## amorphous SiO<sub>2</sub> with 4.1×10¹⁴ OH/cm², reaction [C4H7O2]* + HfCp(NMe2)3 → NMe2* + [C4H7O2]Hf(C5H5)(NMe2)2 (HfCp(NMe2)3 = (cyclopentadienyl)tris(dimethylamido)hafnium) at a full inhibitor layer of butanoic acid (bound by nPrCOOH + OH* → C4H7O2* + H2O; 3.4 per nm²), 10 Pa gas pressure, 1.45 nm² cell
transition-state theory on ωB97M-V//r2SCAN+rVV10 results
remark: not checked against measurements; from a constrained structure, not a true saddle; one patch of a glass that a learned potential made; the slab has a lower form; with estimated vibrations
log10 of the rate constant of the reaction from the adsorbed state in s⁻¹ (250 °C): -8.9